Computed values

Zr6Ga2C (P21/c), dilute Fe dopant
functional: PBEsol
ΔH_sol(Fe on Ga site): -0.35 eV
heat of solution of iron on the gallium sublattice at the solubility limit: 0.28 eV
ΔV per Fe-for-Ga substitution: -4.2 Å^3